Calculations on Na2S2O5 (space group P21/c) with r2SCAN shifted to the HSE06 gap yield a refractive index at 589 nm in a direction 22° from the a axis of 1.57, a n (E ∥ b, λ = 589 nm) of 1.66 and an index of refraction at 589 nm for light polarized 41° from the c-axis of 1.78. With r2SCAN+rVV10, we obtain for C12H12Cl6Cu2Zr (space group P2_1/m) a 4d-projected electron count per Zr site in the occupied bands of 2.4, a 3d-projected electron count per Cu site in the occupied bands of 9.7, a normalized first moment of the occupied Cu 3d projected density of states about the VBM of -0.89 eV, a 2p-projected electron count per C site in the occupied bands of 3.1, a 1s-projected electron count per H site in the occupied bands of 0.7 and a normalized first moment of the occupied H 1s projected density of states about the VBM of -5.90 eV. With r2SCAN+rVV10, we obtain for In2(SO4)3·5H2O (space group P-1) an average net Bader charge per In atom of 2.15 e, an average net Bader charge per H atom of 0.66 e, an average net Bader charge per S atom of 4.10 e and an average net Bader charge per O atom of -1.37 e. Calculations on CrAgAu6 (space group P4/mmm) with r²SCAN yield a Fermi-level density of states of 0.28 per eV per atom.